DFT results

[r²SCAN] β-Al₂TiO₅ in Cmcm, No. 63, biaxially strained by +2.4% in the (001) plane (remark: doubtful): energy relative to the unstrained cell = 13.82 meV/atom
[MACE-MPA-0 (machine-learned potential)] LaCr₂Si₂ in I4/mmm, No. 139, +1.6% [110] uniaxial strain: energy relative to the unstrained cell = 1.417 meV/atom, uniaxial stress, positive in tension = 1.582 GPa
[PET-MAD-S 1.6+D3(BJ) (machine-learned potential)] XeF₄ in I4/m, No. 87, +1.5% shear, axes [001] and [110]: energy relative to the unstrained cell = -0.061 meV/atom, shear stress = -0.021 GPa
[r²SCAN] Ca₂GeS₄ in P2₁/m, No. 11, -2.4% [001] uniaxial strain: energy relative to the unstrained cell = 3.296 meV/atom, uniaxial stress, positive in tension = -1.863 GPa
[PET-OMAD-S+D3(BJ) (machine-learned potential)] SbOBr in P4/nmm, +4.5% biaxial strain in the (001) plane, other dimensions held (remark: doubtful: it relaxed to a cell whose proportions differ from the given one's by over 8%): energy relative to the unstrained cell = 42.72 meV/atom, mean in-plane stress, positive in tension = 7.292 GPa
[rev-vdW-DF2] SnTe in Pnma, +2.4% biaxial strain in the (100) plane, other dimensions held: energy relative to the unstrained cell = 8.162 meV/atom, mean in-plane stress, positive in tension = 1.617 GPa
[CHGNet 0.3.0 (machine-learned potential)] UIr2Ge2 in I4/mmm, +1% biaxial strain in the (001) plane (remark: not the ground state): energy relative to the unstrained cell = 1.018 meV/atom, mean in-plane stress, positive in tension = 0.789 GPa
[CHGNet 0.3.0 (machine-learned potential)] CaIrO₃ in P6₃22, No. 182, +1.5% biaxial strain parallel to (0001), zero out-of-plane strain: energy relative to the unstrained cell = 2.705 meV/atom, mean in-plane stress, positive in tension = 1.915 GPa
[PBEsol] N-Nb₂O₅, biaxially strained by +1% in the (001) plane: energy relative to the unstrained cell = 3.475 meV/atom, mean in-plane stress, positive in tension = 3.899 GPa
[LDA] TiSiGe in Fdd2, No. 43, +2% [100] uniaxial strain (remark: doubtful): energy relative to the unstrained cell = 4.084 meV/atom
[CHGNet 0.3.0 (machine-learned potential)] hexagonal Gd₂O₂S in P3̄m1, No. 164, biaxially strained by +1.5% in the (112̄0) plane: energy relative to the unstrained cell = 3.199 meV/atom, mean in-plane stress, positive in tension = 1.879 GPa
[PET-OMAD-S (machine-learned potential)] La₂NiGa₁₀ in I4/mmm, No. 139, +3% biaxial strain parallel to (100), zero out-of-plane strain: energy relative to the unstrained cell = 11.15 meV/atom, mean in-plane stress, positive in tension = 2.914 GPa
[r2SCAN+D3(BJ)] BiSnPS₆ in R3, No. 146, biaxially strained by +3% in the (0001) plane: energy relative to the unstrained cell = 14.59 meV/atom, mean in-plane stress, positive in tension = 3.523 GPa
[MACE-MPA-0 (machine-learned potential)] Au₃Cu₂ in P3̄m1, No. 164, +3.6% strain along the [112̄0] axis, no transverse cell relaxation: energy relative to the unstrained cell = 8.277 meV/atom, uniaxial stress, positive in tension = 4.132 GPa
[PBEsol] full-Heusler CrCo₂Ge, biaxially strained by -3% in the (110) plane (remark: doubtful): energy relative to the unstrained cell = 30.66 meV/atom
[PBEsol] SnTe₂ in Pa3̄, No. 205, biaxially strained by +3% in the (111) plane: energy relative to the unstrained cell = 1.819 meV/atom, mean in-plane stress, positive in tension = 0.354 GPa
[PET-MAD-S 1.6 (machine-learned potential)] rutile TaO₂ in P4₂/mnm, No. 136, +1.5% [100] uniaxial strain: energy relative to the unstrained cell = 1.303 meV/atom, uniaxial stress, positive in tension = 2.354 GPa
[r²SCAN] CuGaO₂ in Pna2₁, No. 33, biaxially strained by -1.6% in the (010) plane: energy relative to the unstrained cell = 2.390 meV/atom, mean in-plane stress, positive in tension = -1.999 GPa
[LDA] SbSeI in Pnma, +1.5% biaxial strain in the (001) plane: energy relative to the unstrained cell = 1.781 meV/atom, mean in-plane stress, positive in tension = 0.663 GPa
[PBEsol] TaAs in I4₁md, No. 109, +1% [100] uniaxial strain: energy relative to the unstrained cell = 0.950 meV/atom, uniaxial stress, positive in tension = 1.744 GPa
[PET-OMat-S (machine-learned potential)] ordered In₀.₁₂₅Ga₀.₆₂₅Al₀.₂₅P₀.₂₅As₀.₇₅ in Fmm2, No. 42, -4.5% biaxial strain parallel to (001), zero out-of-plane strain: energy relative to the unstrained cell = 47.60 meV/atom, mean in-plane stress, positive in tension = -7.944 GPa
[PET-OMat-S (machine-learned potential)] Ag₃InSnBi in R3, No. 146, +1.5% shear, axes [0001] and [11̄00] (remark: doubtful: the cells may differ in a second way, such as a distortion that only some of them made, so their differences needn't come from the stated change): energy relative to the unstrained cell = 0.219 meV/atom, shear stress = 0.091 GPa
[PET-OMAD-S (machine-learned potential)] Au₄In₃Sn₃Sb₂ in R3m, No. 160, +1% biaxial strain parallel to (0001), zero out-of-plane strain: energy relative to the unstrained cell = 1.915 meV/atom, mean in-plane stress, positive in tension = 1.249 GPa
[SevenNet-l3i5 (machine-learned potential)] ordered CuIn₀.₂₅Ga₀.₂₅Al₀.₅S₂ in Amm2, No. 38, +1% [100] uniaxial strain: energy relative to the unstrained cell = 0.519 meV/atom, uniaxial stress, positive in tension = 0.858 GPa